{"compound": "HfZr3Ge2Si6", "space_group": "C2", "method": "r2SCAN meta-GGA", "remark": "doubtful: it includes the strain energy of another functional's geometry", "formation energy [eV per atom]": -0.50}
{"compound": "Sn2Ge3Si7", "space_group": "P3m1", "method": "r2SCAN meta-GGA", "remark": "doubtful", "electronic DOS in a window of about ±0.4 eV centered on the Fermi energy [states/eV per atom]": 0.071}
{"compound": "CoFe(010) slab", "space_group": "Cmmm", "system": "4.0 Å thick", "method": "GGA-PBEsol", "magnetization M [μ_B/atom]": 2.33}
{"compound": "calcite-type InBO3", "space_group": "R-3c", "method": "MACE-MPA-0 (machine-learned potential)", "formation energy [eV per atom]": -2.21}